## beta-Tl$_{4}$CrI$_{6}$
r2SCAN+U+rVV10 results
CBM effective mass: 5.30 mₑ

## La$_{2}$CuGaSe$_{5}$ in Cmc2$_{1}$
r2SCAN+rVV10 results
CBM effective mass: 0.34 mₑ

## K2SrNpBr8 in P2/m
r2SCAN+rVV10 results
CBM effective mass: 19.00 mₑ

## BaMg$_{30}$MnO$_{32}$ in P4/mmm
r2SCAN+U results
CBM effective mass: 0.36 mₑ

## (NH4)2NaGaF6 in Fm-3m
r²SCAN results
CBM effective mass: 0.55 mₑ

## BiSbF$_{8}$ in P2$_{1}$/m
r2SCAN+rVV10 results
CBM effective mass: 0.87 mₑ

## TlZnInCl$_{4}$ in P2$_{1}$/m
r2SCAN+rVV10 results
CBM effective mass: 0.56 mₑ

## Bi$_{3}$MoO$_{7}$ in C2
r2SCAN+U results
CBM effective mass: 3.80 mₑ

## CuCrW$_{2}$O$_{8}$ in C2/c
r2SCAN+U results
CBM effective mass: 3.20 mₑ

## Rb$_{2}$TlGa$_{3}$F$_{12}$ in R-3m
r²SCAN results
CBM effective mass: 1.50 mₑ

## BaCoS2 in P21/m
r²SCAN results
CBM effective mass: 2.50 mₑ

## RbNa2AgO2 in Pnnm
r²SCAN results
CBM effective mass: 0.88 mₑ

## RaCl$_{2}$ in Fm-3m
r2SCAN+rVV10 results
CBM effective mass: 0.38 mₑ

## RhAsS$_{4}$ in C2/m
r2SCAN+rVV10 results
CBM effective mass: 0.54 mₑ

## Ca3Cu2O4Cl2 in I4/mmm
r²SCAN results
CBM effective mass: 1.10 mₑ

## C$_{13}$H$_{9}$BCl$_{3}$N in P-1
r2SCAN+rVV10 results
CBM effective mass: 2.30 mₑ